Calculated properties

We ran ωB97M-V//r2SCAN+rVV10 on the reaction O-SiMe2(NMe2)* + H2O2 → O-SiMe(NMe2)(OMe)* + H2O (oxidant's insertion; following O-H* + SiMe2(NMe2)2 → O-SiMe2(NMe2)* + HNMe2; the grafted Si is bonded to one O of the surface) on α-cristobalite SiO2(101) with 4.9 single silanols per nm² (1.63 nm² cell) (remark: not checked against measurements) and found that its adsorption energy before reaction, E(adsorbed) − E(separated) is -0.66 eV, its E(separated products) − E(separated reactants) is -3.64 eV, its energy of reaction from isolated reactants to isolated products, at the best site identified is -3.84 eV, its energy of reaction from isolated reactants to adsorbed products, before any product desorbs is -4.36 eV and its desorption energy of the gaseous product is 0.72 eV.
When a surface In atom (bonded to 4 O; 4.3 Å below the adsorbate-free surface's top heavy atom) beside the adsorbed product of the step O-H* + O-GaMe2* → (O)2GaMe* + CH4 (earlier: GaMe3 binds at O-H and loses Me as CH4) on amorphous InGaZnO4 surface with OH at an areal density of 6.9 nm⁻² (coverage 0.86 × 10¹⁴ cm⁻²) is calculated with r2SCAN on r2SCAN+rVV10 geometries (remark: one small patch, and a learned potential made the glass; the surface is metastable, as it has a lower form; the product may have lower forms), the ground-state q_Bader(In) is 1.88 e and the final-state partial charge on In from Bader analysis, including the charge of the core hole is 2.27 e.